ZnEt2 adsorbed on Mo(110), with half a layer of O in threefold hollows (2×1), coverage 0.89 per nm², reacted: split into ZnC2H5 (on Mo) and C2H5 (on Mo), 1 Zn-C bond opened / vdW-DF2 (remark: not checked against measurements; other products may be lower) / reactive adsorption energy from the gas (negative if exothermic) -1.03 eV
α-cristobalite SiO$_{2}$(101) (4.9 single silanols per nm²) with adsorbed NH, coverage 0.61 per nm², reacted: NH2 (with H from the surface, on O) / RPBE-D3//r2SCAN+rVV10 (remark: the same calculation in r2SCAN+rVV10 missed its lab check; other products may be lower) / reactive adsorption energy from the gas (negative if exothermic) -1.96 eV
SiCl4 adsorbed on hydroxylated α-Al2O3(0001), with 5.1 terminal OH and 5.1 bridging OH per nm², coverage 0.73 per nm², reacted: split into SiOHCl3 (with OH from the surface, unbound) and Cl (on Al), 1 Si-Cl bond opened / RPBE-D3//r2SCAN+rVV10 (remark: not checked against measurements; other products may be lower) / reactive adsorption energy from the gas (negative if exothermic) -1.24 eV
WF$_{6}$(ads) on bare β-phase Ga$_{2}$O$_{3}$(010), coverage 0.73 per nm², reacted: split into WF5 (on Ga and O) and F (on Ga), 1 W-F bond opened / HSE06-D3//r2SCAN+rVV10 (remark: not checked against measurements; the surface is metastable, as it has a lower form; other products may be lower) / reactive adsorption energy from the gas (negative if exothermic) -3.52 eV
HI on Si(100)-(2×1) bearing an OH–H pair on every dimer in the same-side (non-alternating) arrangement along the row, coverage 0.85 per nm², reacted: split into I (on Si) and H (on Si), 1 I-H bond opened / ωB97M-V//r2SCAN+rVV10 (remark: not checked against measurements; other products may be lower) / reactive adsorption energy from the gas (negative if exothermic) -0.65 eV
adsorbed Cl on the H-saturated Ge(111) surface, one H per surface Ge atom, coverage 0.80 per nm², reacted: HCl (with H from the surface, unbound) / RPBE-D3//r2SCAN+rVV10 (remark: not checked against measurements; other products may be lower) / reactive adsorption energy from the gas (negative if exothermic) -1.69 eV
acetic acid adsorbed on hydroxylated bixbyite In2O3(111), with 3.4 bridging OH per nm², coverage 0.56 per nm², reacted: split into C2H3O2 (on In) and H (on O), 1 O-H bond opened / rev-vdW-DF2//r2SCAN+rVV10 (remark: not checked against measurements; other products may be lower) / reactive adsorption energy from the gas (negative if exothermic) -1.52 eV
thiophene adsorbed on bare Rh(111), coverage 1.01 per nm², reacted: its S on 2 Rh, 1 of its C on 2 Rh, 3 of its C on 1 Rh, rearranged, and in the adsorbate 1 S-C bond opened / rev-vdW-DF2 (remark: the same calculation in r2SCAN+rVV10 missed its lab check; other products may be lower) / reactive adsorption energy from the gas (negative if exothermic) -3.27 eV